DFT results

Formula, Symmetry, Case, Functional, Remark, Result
diamond cubic Si, Fd-3m, "Sb on Si's site next to Sn on Si's site, charge +1, atom: Sb with 3 Si at 2.54 Å and 1 Sn at 2.74 Å, part of the defect", HSE06 ΔSCF on r2SCAN geometries, "such values missed their lab check, which had only other elements; one k-point can split like atoms by about 0.3 eV", Sb 3d XPS chemical shift vs. Sb on the Si site (q = +1) -0.15 eV
rutile SnO2, P42/mnm, "N–Sb complex (N_O–Sb_Sn), charge 0, atom: Sb with 1 N at 1.96 Å and 5 O at 2.03 Å, part of the defect", PBEsol ΔSCF on r2SCAN geometries, "such values missed their lab check, which had only other elements", Sb 3d XPS chemical shift vs. Sb on the Sn site (q = +1) -0.79 eV